compound  space group  functional  net moment [μB per atom]
As2OS2  Cm  r2SCAN+rVV10  0.00
Ti2PTe2  P-3m1  r2SCAN+D4  0.00
KCuCoSe2  Cccm  r2SCAN  0.00
SnO  Pbca  r2SCAN+rVV10  0.00